First-principles data

Crystal, Symmetry, Case, Theory, Remark, Result
Bi1 Cu1 Mn1 Se3, "P2₁/m, #11", "(010) face, film 5.9 angstroms in thickness", HISS, not the ground state, maximum local spin moment 4.330 Bohr magnetons
Hf3Zr3Ir4Cu2, C2/m, -, r2SCAN, -, Zr–neighbour distance averaged over the 8 closest atoms 2.826 Å; Hf–neighbour distance averaged over the 8 closest atoms 2.826 Å
Mg3 Se2 Te1, "Cc, #9", -, PBEsol, -, lowest q = 0 optical phonon frequency ν_opt (minus sign if imaginary) 44.11 cm-1
Ag1 Mo1 Pt2, "P4/mmm, #123", "(110) face, film 5.9 angstroms in thickness", WC, -, vacuum work function 4.81 eV
MoSi2-type Ti₂Pd, -, "cadmium incorporated on the titanium sublattice, 1-in-18 replacement", N12, doubtful: it includes the strain energy of another functional's geometry, ΔE_sub 0.73 eV
chalcopyrite CdSiAs₂, -, "lead incorporated on the cadmium sublattice, 1-in-8 replacement", LDA, -, computed E_LUMO − E_HOMO 0.000 eV
CrMo2CN2, P-6m2, -, PBEsol+DMFT, -, largest screened d-shell local moment in the paramagnetic phase 0.885 Bohr magnetons; maximum short-time (τ = 0) d-shell moment 2.113 Bohr magnetons
Bi5SbSe3Te6, -, "neutral Se-on-Te antisite (site 4 of 6) in a sheet, 30-atom cell", HSE06, doubtful, EA 4.71 eV
Ga2 La1 Sr1, "P2₁/m, #11", "(010) face, film 8.7 angstroms in thickness", PBEsol, -, vacuum work function 2.92 eV
P3 S4 Y8, "C2/m, #12", "neutral hydrogen at an interstitial site, supercell of 30 atoms", HSE06, -, "near-Fermi-level density of states (DOS, window half-width ≈ 0.4 eV) 0.298 states/eV per atom"
Y5Ag2In, I4/mcm, -, SOGGA, -, "near-Fermi-level density of states (DOS, window half-width ≈ 0.4 eV) 1.266 states/eV per atom"
P2 Pd1 Rh1 Sr1, "I-4m2, #119", "(100) face, film 8.3 angstroms in thickness", PBEsol, -, "near-Fermi-level density of states (DOS, window half-width ≈ 0.2 eV) 0.488 states/eV per atom"
Ge3 Se3 Sn1 Te1, "Cm, #8", -, HSE06, -, computed bandgap energy 0.68 eV
B4 Ba1 Pt4, "I4/m, #87", -, PET-OMat-S (machine-learned potential), -, bulk modulus B0 164 GPa
SrVZnF6, P312, -, HSE06, -, net spin moment 0.33 μ_B/atom
Co3Cu3Ni2, P2/m, -, SCAN+rVV10, -, computed bandgap energy 0.00 eV
Bi6O3GeS5, Cm, close pair, GW (G0W0@r²SCAN), -, computed max. energy gap near EF 0.469 eV; computed E_LUMO − E_HOMO 0.469 eV
Cr1 N2 Ti1, "P-3m1, #164", "tin incorporated on the chromium sublattice (site 1 of 2), 1-in-12 replacement", PBEsol, not the ground state, ΔE_sub 3.35 eV
AgInSn, R3m, "(11-20) surface, 6.7 Å film", HSE12s, doubtful, vacuum work function 4.09 eV
Al4 As5 In4 P3, "Cm, #8", "neutral phosphorus-on-arsenic antisite defect (site 2 of 5), supercell size: 32 atoms, reference: pure elements", PET-OMat-S (machine-learned potential), -, E_form -0.14 eV
Nb5 Ru3, "P4/mmm, #123", "neutral missing niobium atom (site 3 of 3), 32-atom cell, Ru-rich growth conditions", HSE06, doubtful: it includes the strain energy of another functional's geometry, E_form 1.63 eV
PuOs2Si2, I4/mmm, "(100) surface, 6.1 Å film", LDA, -, vacuum work function 4.61 eV
Al5 As3 In1 N3, "Cm, #8", -, PBEsol, -, "near-Fermi-level density of states (DOS, window half-width ≈ 0.4 eV) 0.070 states/eV per atom"
ErZn, -, "(110) film, about 7 Å thick, with La for the outermost Er", PBEsol, -, "near-Fermi-level density of states (DOS, window half-width ≈ 0.2 eV) 1.598 states/eV per atom; spin polarization near the Fermi level -52.79 %; maximum local spin moment 2.492 Bohr magnetons"